Computed values

Ba2KP (R-3m) by r2SCAN → E_form -0.78 eV per atom
Al2Sr3P4 (C2/c) by r2SCAN+rVV10 → E_form -1.19 eV per atom
Pb2TeF2 (I4/mmm) by r2SCANh → E_form -1.67 eV per atom
Sr3LuBi3 (P213) by r2SCAN+rVV10 → E_form -1.06 eV per atom
KAuTe (P63/mmc) by HSE06 → E_form -0.75 eV per atom
W2Ta3Li8Sb5O30 (P1) by r2SCAN → E_form -2.24 eV per atom
Cd3Mg2Se5 (I-4m2) by r2SCAN+rVV10 → E_form -1.02 eV per atom
MoInBaRbO6 (F-43m) by r2SCANh → E_form -2.30 eV per atom